Computed values

We ran r2SCAN on GaSn5 (Cmmm) and found that its mean Bader charge (Ga) is -0.04 e and its mean Bader charge (Sn) is 0.01 e.
When Ag<sub>2</sub>CrZr<sub>2</sub>S<sub>6</sub> (P2/c, #13) is calculated with r2SCAN, the states at the Fermi level is 0.36 per eV per atom.
When Na3UNp2N6 (C2/m) is calculated with r2SCAN shifted to the HSE06 gap, the calculated onset above band gap is 0.31 eV, the onset of direct absorption at 10 per μm is 0.97 eV, the direct absorption at 589 nm is 12 per μm and the efficiency of an ideal solar cell 0.5 μm thick by direct absorption is 11.5 %.
When BaF<sub>3</sub> (P2<sub>1</sub>/m, #11) is calculated with r2SCAN, the other spins edge below the valence band top is 0.10 eV and the other spins edge above the conduction band bottom is 7.37 eV.
When Tutton salt Rb<sub>2</sub>Co(SO<sub>4</sub>)<sub>2</sub>·6H<sub>2</sub>O is calculated with r2SCAN+U, the site moments (Co) is 2.64 μB.
We ran r2SCAN+rVV10 on BaSn<sub>4</sub>Sb<sub>2</sub> (R-3m, #166) and found that its mean Bader charge (Ba) is 1.29 e, its mean Bader charge (Sn) is 0.12 e and its mean Bader charge (Sb) is -0.90 e.
When Hf<sub>4</sub>C<sub>2</sub>Sb (Cmcm, #63) is calculated with r2SCAN, the electrons per atom (filled shells, Hf 5d) is 3.0, the electrons per atom (filled shells, C 2p) is 3.4, the band centre from the Fermi level (filled shells, C 2p) is -3.49 eV, the electrons per atom (filled shells, Sb 5s) is 1.4, the band centre from the Fermi level (filled shells, Sb 5s) is -10.82 eV and the electrons per atom (filled shells, Sb 5p) is 3.6.
We ran r2SCAN on HfPd<sub>2</sub>Zn (Fm-3m, #225) and found that its elastic constant (C11) is 186 GPa, its elastic constant (C12) is 155 GPa and its elastic constant (C44) is 57.1 GPa.
When HfMo<sub>4</sub> (C2/m, #12) is calculated with r2SCAN, the colour CIELAB (L*) is 82, the colour CIELAB (a*) is 0.00, the colour CIELAB (b*) is 1 and the colour CIELAB (C*) is 1.
When Pr<sub>2</sub>Ni<sub>2</sub>Sn (Immm, #71) is calculated with r2SCAN, the colour CIELAB (L*) is 79, the colour CIELAB (a*) is -2, the colour CIELAB (b*) is 6 and the colour CIELAB (C*) is 7.
We ran r2SCAN on Ti<sub>2</sub>CBi (R-3m, #166) and found that its absorption of a small sphere in water (400 to 700 nm) is 16 μm²/μm³ and its absorption of a small sphere in water (700 to 1350 nm) is 5.5 μm²/μm³.
We ran r2SCAN+U on HgCrF<sub>5</sub> (C2/c, #15) and found that its hole mass (at 3° from a) is 22 m_e and its hole mass (along b) is 35 m_e.
When C28H22Cl2CuN6O2S2 (P-1) is calculated with HSE06, the calculated band gap is 3.3 eV.
When Ca<sub>2</sub>Mg<sub>3</sub>Pt<sub>2</sub> (C2/m, #12) is calculated with r2SCAN (remark: metallic, and in good metals electrons carry most of the heat), the bulk over shear modulus is 2.10, the longitudinal sound speed is 4.07 km/s, the transverse sound speed is 2.19 km/s, the mean sound speed is 2.45 km/s, the Debye temperature is 259 K and the minimum lattice thermal conductivity is 0.59 W/(m K).
When Fe<sub>2</sub>AuBr<sub>8</sub> (C2/m, #12) is calculated with r2SCAN+U+rVV10 shifted to the HSE06 gap, the refractive index at long wavelengths is 2.34, the electronic permittivity is 5.50, the refractive index at 589 nm is 2.67, the birefringence at long wavelengths is 0.337, the birefringence at 589 nm is 0.762 and the onset of direct absorption at 1 per μm is 1.18 eV.
When Ba<sub>4</sub>Pt<sub>2</sub>I (R-3m, #166) is calculated with r2SCAN+rVV10, the permittivity at 633 nm (ε1) is -0.74 and the permittivity at 633 nm (ε2) is 3.5.